Simulation summary

[r²SCAN] cubic Y2O3 [Ia-3], Mn on Y's site, in its lowest form at each charge (remark: the supercell may bias an open shell's anisotropy; not checked against measurements): minimum dE_f/dε over defect orientations for biaxial tensile strain in the (001) plane, charge state 0 = 50 meV/%, maximum dE_f/dε over defect orientations for biaxial tensile strain in the (001) plane, charge state 0 = 141 meV/%, minimum ∂E_form/∂ε over orientations, uniaxial tension along [110] with lateral relaxation, charge state 0 = 8 meV/%, dE_f/dε for uniaxial stress ∥ [110] (ε > 0 in tension, q = 0, max. over orientations) = 105 meV/%
[LDA + Kubo-Greenwood on PBEsol geometries] TiSi2 [Cmcm], randomly placed Ti atoms on Si sites, 6.1 per 100 lattice sites, or 9% of the Si sites, atoms at rest, averaged over directions (remark: not checked against measurements): ρ0 = 185 micro-ohm cm, residual resistivity per unit defect concentration = 31 μΩ cm per % of sites
[scalar-relativistic MP2] isolated neutral Ti–Te diatomic system, zero of energy at infinitely separated atoms, lowest electronic state obtained (remark: not checked against measurements): interaction energy at a separation of 0.25 Å = 11604.7 eV, interaction energy at a separation of 0.3 Å = 7473.2 eV, interaction energy at a separation of 0.35 Å = 5042.7 eV, interaction energy at a separation of 0.4 Å = 3541.7 eV, interaction energy at a separation of 0.45 Å = 2575.4 eV, interaction energy at a separation of 0.5 Å = 1914.8 eV
[RPBE on rescaled r2SCAN geometries] Al [Fm-3m, cubic], free-standing (111) slab, 3.91 nm thick,, 17-atomic-layer film with current flowing along [10-1] at 300 K (remark: not checked against measurements): Sharvin conductance per unit width with EF shifted by -0.2 eV = 60.6 G₀/nm, Sharvin conductance per unit width with EF shifted by -0.1 eV = 60.7 G₀/nm, Sharvin conductance per unit width with EF shifted by +0.1 eV = 60.3 G₀/nm, Sharvin conductance per unit width with EF shifted by +0.2 eV = 60.5 G₀/nm
[ωB97M-V//PBE0-D3(BJ)] gas-phase reaction AlCl2(NC4H8) → AlCl2 + NC4H8, NC4H8: pyrrolidino (remark: not checked against measurements): bond dissociation enthalpy at 298 K = 388.6 kJ/mol, ΔG (298 K, 1 bar) = 334 kJ/mol, ΔG (500 K, 1 bar) = 295 kJ/mol, ΔG (700 K, 1 bar) = 255 kJ/mol
[r2SCAN+rVV10] NH3/m-ZrO2(001) (clean surface), non-dissociative adsorption, θ = 0.93 nm⁻² (remark: the surface is metastable, as it has a lower form): binding energy to the surface (negative if bound) = -1.51 eV
[harmonic transition-state theory on r2SCAN+rVV10//rev-vdW-DF2] decomposition step of surface-bound cyclic C(CH2CH3)CHCH(O)CHCH to cyclic C(CHCH3)CHCH(O)CHCH plus adsorbed H on Ru(10-11) (remark: the same calculation in rev-vdW-DF2 missed its lab check on barriers): lg(k_fwd/s⁻¹) at 200 °C = 13.0, lg(k_fwd/s⁻¹) at 300 °C = 13.1, lg(k_fwd/s⁻¹) at 400 °C = 13.1, log10 kb (s⁻¹ per site, unit coverages) at 300 °C = 5.8
[r2SCAN on r2SCAN+rVV10 geometries] a-HfO2 (6.7 OH/nm²), O atom (bonded to H and O; accepting an H bond from O, donating an H bond to O) of intact adsorbed H2O2, adsorption density 0.84 nm⁻² (remark: one small patch, and a learned potential made the glass; less sure, as electrons probably drifted into a level that the hole pulls down): final-state Bader charge of O, including the core-hole charge = -0.43 e, increase in the adsorbate's Bader electron population with the core hole (an overestimate of the charge transfer) = 0.33
[PBEsol on rescaled r2SCAN geometries] NiSi [Pnma], free-standing 0.84 nm thick (001) film, 12 atomic layers, both faces Si-terminated and cut 0.59 Å above the next Ni layer, with 5.9 H atoms/nm² adsorbed in an ordered layer on the top face, 300 K, current along [010] (remark: not checked against measurements; for the clean film: a slightly lower magnetic state may exist): ballistic conductance relative to the clean film along the same crystal direction = 0.849
[B2GP-PLYP-D3(BJ)//ωB97X-D3(BJ)] CF3CCH2⁻ formation from gas-phase CF3CF=CH2 by electron attachment with loss of a neutral fluorine atom, parent molecule: 2,3,3,3-tetrafluoropropene (remark: not checked against measurements): thermochemical threshold at 0 K = 3.34 eV
[r2SCAN-D4//ωB97X-D3(BJ)] dissociative attachment of a free electron to SiH3Cl (gas phase, products SiH3⁻ and Cl) (remark: not checked against measurements): thermochemical threshold at 0 K = 3.25 eV
[HSE06 ΔSCF] amorphous La2O3 on amorphous HfO2, Hf atom (bonded to 7 O at 2.03 to 2.25 Å; 2.1 Å into the amorphous HfO2 from the interface) in a stack (remark: atoms' shifts narrowly missed their lab check; one small model of the interface; the frozen core made Hf's shifts 21% too large in test molecules): Hf 4f binding energy shift relative to the average inside the amorphous HfO2 = 0.20 eV
[PBEsol ΔSCF on r2SCAN+rVV10 geometries] amorphous SiO2 with 4.1 OH per nm², O atom (bonded to O and Si of the surface) of adsorbed atomic O, coverage 0.69 per nm² (remark: its lab check passed, but had no case like this; one small patch, and a learned potential made the glass; the surface is metastable, as it has a lower form; a bond of the surface opens; less sure, as electrons probably drifted into a level that the hole pulls down): EB(O 1s) (adsorbate-free surface E_vac = 0, calibrated to one experimental line) = 539.30 eV, O 1s chemical shift referenced to the substrate's own O 1s line = 1.14 eV
[HSE06] F_i in low-density a-InGaZnO4 (ρ = 5.24 g/cm³), site where it relaxes to a fluoride ion in the -1 charge state, d(F–Ga) = 2.11 Å, d(F–In) = 2.17, 2.25 Å, EF = EC, μ_F = ½E(F2) (remark: a learned potential made the glass; not checked against measurements; one site in one model): E_f (q = -1) = -2.84 eV
[r2SCAN+rVV10//rev-vdW-DF2] an adlayer of atomic N on Si-terminated hexagonal MoSi2(10-11), 1.07 nm² cell (remark: not checked against measurements; lies above a mixture of thinner and denser layers in rev-vdW-DF2): mean energy of formation per adsorbate from N2(g) at 3.7 per nm² = -0.76 eV
[optB88-vdW//rev-vdW-DF2] reaction Mo(PhEt)* + O* → Mo* + cyclo[C(CH2CH3)(O)CHCHCHCHCH]* on Mo(321), PhEt: ethylbenzene (remark: the same calculation in rev-vdW-DF2 missed its lab check; the saddle is only one stage's, and another may be higher; the barrier may be too low, as DFT didn't follow the whole path; DFT didn't follow the whole path): activation barrier with respect to the separately adsorbed reactants = 2.37 eV
[ωB97M-V//ωB97X-D3(BJ)] gaseous Al(CF3)2, name: bis(trifluoromethyl)aluminium: E(cation//rearranged cation) − E(cation//neutral) = -4.03 eV, energy change on structural relaxation of the anion after vertical electron attachment = -0.51 eV
[r2SCAN molecular dynamics] bare Si(100)-p(2×2) surface with asymmetric dimers, recoil ejection of Si from the surface, 1.18 nm² cell at 0 K, one run after an energy transfer of 8.431 eV knocks the outermost Si outward along the normal, initially 3 Si–Si bonds to the surface: surface-normal KE of Si (t = 7.19 fs) = 7.65 eV, surface-normal KE of Si (t = 15.01 fs) = 5.90 eV, surface-normal KE of Si (t = 22.51 fs) = 4.31 eV, surface-normal KE of Si (t = 33.24 fs) = 2.92 eV, surface-normal KE of Si (t = 45.96 fs) = 2.09 eV, surface-normal KE of Si (t = 60.44 fs) = 1.57 eV
[ωB97M(2) with measured sublimation enthalpies and rev-vdW-DF2's formation energy of the solid] reaction 2 Ni(CH2CHCH2)Cp(g) + SiHCl3(g) + 3/5 H2(g) → Ni2Si(s) + 16/5 CpH(g) + 3 HCl(g) (remark: the same calculation in ωB97M-V missed its lab check): reaction enthalpy at 298 K = 2.77 eV
[HSE06 on r2SCAN geometries] amorphous In-Ga-O with In:Ga = 3:1, H atom (neighbours Ga at 1.58 Å (which has 3 O), In at 2.20 Å (5 O); nearest O at 2.50 and 2.71 Å) at an O vacancy holding two H (charge +2; as one H on metal and a hydroxyl; the missing O was bonded to 1 In and 2 Ga; nearest metals Ga at 1.7 Å, Ga at 2.2 Å, In at 2.4 Å, In at 3.2 Å and Ga at 3.4 Å) (remark: such values missed their lab check, which had only other elements; a learned potential made the glass; includes a lasting rearrangement of the glass): ²H quadrupole coupling constant C_Q = 0.070 MHz, asymmetry parameter of the nuclear quadrupole interaction = 0.11
[PBEsol] AlN (wurtzite), Zn content 8.33% and Zr content 8.33% of cation sites, (0001) film, -3% biaxial strain, one Al40Zn4Zr4N48 SQS (remark: not checked against measurements): longitudinal bulk acoustic wave velocity along the c axis, open circuit = 9.97 km/s
[ωB97X-D3(BJ)] gaseous Ag(PMe3)⁻, singlet, in loosely held pieces, anion of: (trimethylphosphine)silver: zero-point energy = 3.097 eV
[transition-state theory on r2SCAN+rVV10 (no better than guessing on published processes)] bare TiN(100) against amorphous SiO2 terminated by 4.1 OH per nm², initial uptake of RuO4 after the inhibitor N,N-dimethylaniline (100 Pa; a layer with a one-molecule gap in each cell wherever it stays), precursor pressure of 10 Pa (remark: this method missed its lab check on sticking probabilities; first steps on ideal surfaces, not a film's selectivity; one patch of a glass that a learned potential made; the limits are for a further step that takes 1 s or no time; the slab has a lower form; this approach missed its lab check on selectivity): lower limit of log10(uptake rate on TiN(100) / uptake rate on SiO2) at 150 °C = 11.3, lower limit of log10(uptake rate on TiN(100) / uptake rate on SiO2) at 250 °C = 10.0, lower limit of log10(uptake rate on TiN(100) / uptake rate on SiO2) at 350 °C = 9.1, upper limit of log10 of the uptake rate on TiN(100) over that on SiO2 at 150 °C = 23.4, upper limit of log10 of the uptake rate on TiN(100) over that on SiO2 at 250 °C = 22.0, upper limit of log10 of the uptake rate on TiN(100) over that on SiO2 at 350 °C = 21.1
[HSE06] ZB InAs, Er on In's site, with the pure elements as reservoirs (remark: the guest's 4f shell is frozen; not checked against measurements): defect formation energy with EF halfway between the VBM and CBM = -1.18 eV, most stable charge state with the Fermi level at midgap = 0.00 e, E_form at the VBM (q = 0) = -1.18 eV